Simulation summary

Crystal & Space group & Theory & Remark & Result \\
\hline
K2SCl6 & Fm-3m & r2SCAN meta-GGA & - & hole mass (harmonic mean over directions) 1.889 m_e \\
Rb3PTe4 & I-43m & r2SCAN meta-GGA & - & hole mass (harmonic mean over directions) 1.077 m_e \\
LiYRhSb & F-43m & mBEEF & - & hole mass (harmonic mean over directions) 0.274 m_e \\
SrCaMgAs2 & Cmc2_1 & HISS & - & hole mass (harmonic mean over directions) 0.371 m_e \\
ordered AgGe0.5Si0.5Se2 & Fmm2 & GGA-PBEsol & - & hole mass (harmonic mean over directions) 0.527 m_e; shear modulus (Hill average) 13.87 GPa; Young's modulus (Hill average) 37.88 GPa; Poisson's ratio (Hill average) 0.365; longitudinal speed of sound in a polycrystal 3.461 km/s \\
Al7PAs6 & R3m & GGA-PBEsol & - & hole mass (harmonic mean over directions) 0.260 m_e; shear modulus (Hill average) 40.42 GPa; Young's modulus (Hill average) 102.6 GPa; elastic constant C11 136.0 GPa; elastic constant C12 47.52 GPa \\
LuTaO4 & Cmcm & optB86b-vdW & doubtful & hole mass (harmonic mean over directions) 2.343 m_e \\
HfZrSnS6 & Cm & HSE06+D3(BJ) & - & hole mass (harmonic mean over directions) 0.586 m_e; shear modulus (Hill average) 28.06 GPa; Young's modulus (Hill average) 69.36 GPa; highest zone-centre vibration of the computed cell 353.4 cm⁻¹; energy of mixing from Hf2SnS6 and Zr2SnS6 in the C2/m structure 0.223 meV/atom; Poisson's ratio (Hill average) 0.236 \\